wurtzite-phase Al0.67Sc0.33N(0001) layer between two platinum (111) contacts held at the same potential, 8 cation planes thick, ordered alloy with zigzag chains of the rarer cation, fcc Pt strained to fit the film, single domain, with 1/3 O added for each outermost cation at its top interface, polarized toward the top interface, at the interface that the polarization points away from by r2SCAN+rVV10 (remark: not checked against measurements; an interface reacted) → surface density of contacts between the film's N and the electrode's Pt 10.9 per nm², min. contact length (film N to electrode Pt) 2.09 Å, average N(film)–Pt(electrode) bond length 2.13 Å, surface density of contacts between the film's Sc and the electrode's Pt 14.5 per nm², min. contact length (film Sc to electrode Pt) 2.66 Å, average Sc(film)–Pt(electrode) bond length 3.30 Å